Simulation summary

According to r²SCAN, a tetragonal FeAl₂B₂(201) slab (P4/mbm) (remark: on (201), O nearest to Al, H to B) has a r2SCAN activation energy for dissociation of adsorbed H₂O of 0.65 eV, a kinetic barrier to dissociative adsorption of H₂O gas with the r2SCAN meta-GGA of 0.21 eV and a DFT-r2SCAN transition-state energy for bond cleavage in H₂O of 0.21 eV.
According to r²SCAN, a tetragonal HfNbC₂(110) slab (P4/nmm) (remark: on (110), O next to Hf, H to C and Hf) has a r2SCAN activation energy for dissociation of adsorbed H₂O of 0.34 eV and a DFT-r2SCAN transition-state energy for bond cleavage in H₂O of -0.39 eV.
At the r²SCAN level, a monoclinic KSi₈As₃(001) slab (P2₁/m) (remark: on (001), O next to K, H to As) shows a r2SCAN activation energy for dissociation of adsorbed H₂O of 0.74 eV and a DFT-r2SCAN transition-state energy for bond cleavage in H₂O of -0.07 eV.
According to r²SCAN, the (10-10) surface of MnN (P63/mmc) (remark: on (10−10), O next to Mn, H to Mn and N) has a r2SCAN activation energy for dissociation of adsorbed H₂O of 0.20 eV and a DFT-r2SCAN transition-state energy for bond cleavage in H₂O of -0.44 eV.